First-principles data

GeSi2N4 (Pm) was studied in DFT (LDA), where its computed electronic band gap equals 3.78 eV.

Within DFT-PBE, hafnium germanate (HfGeO<sub>4</sub>) (P-42<sub>1</sub>m) is found to have an elastic constant C<sub>13</sub> of 139.5 GPa, an elastic constant C<sub>33</sub> of 448.1 GPa, an elastic constant C<sub>44</sub> of 110.8 GPa, an isotropic Poisson ratio (VRH) of 0.269, a polycrystalline longitudinal elastic wave velocity v<sub>l</sub> of 6.699 km s⁻¹ and a polycrystalline shear wave velocity of 3.763 km s⁻¹.

TaWMo<sub>2</sub>Se<sub>8</sub> (Cm) (+0.75% uniaxial strain along [001]) was studied in DFT-PBE (remark: doubtful), where its mean density of states in a window of roughly ±0.4 eV centred on E<sub>F</sub> equals 0.266 states/eV per atom.

Within DFT-PBE, ordered In<sub>1.5</sub>Al<sub>0.5</sub>O<sub>3</sub> (R3) (+1.6% biaxial strain in the (0001) plane) (remark: doubtful) is found to have a directionally averaged hole effective mass (harmonic mean) of 2.924 mₑ.

Within PET-OMAD-S (machine-learned potential), Pd<sub>7</sub>Ga<sub>3</sub> (C2/m) (-2% biaxial strain in the (001) plane) is found to have a volume per atom of 14.1 Å³ per atom.

Within DFT-PBEsol, FePdB<sub>2</sub> (Amm2) is found to have a mean density of states in a window of roughly ±0.2 eV centred on E<sub>F</sub> of 0.409 states/eV per atom, an avg. Fermi velocity v<sub>F</sub> of 3.576 10⁵ m/s, a spin polarization near E<sub>F</sub> of -16.62 % and a largest atomic spin magnetic moment of 1.516 μB.

Be<sub>12</sub>Pt (I4/mmm) (+2.25% uniaxial strain along [001]) was studied in AM05, where its mean density of states in a window of roughly ±0.4 eV centred on E<sub>F</sub> equals 0.153 states/eV per atom, its strain energy equals 4.037 meV/atom and its axial stress under uniaxial loading (tensile positive) equals 6.762 GPa.

Within DFT-r2SCAN, HfZrGe<sub>2</sub>O<sub>8</sub> (C2/m) is found to have a volume per atom of 11.3 Å³ per atom.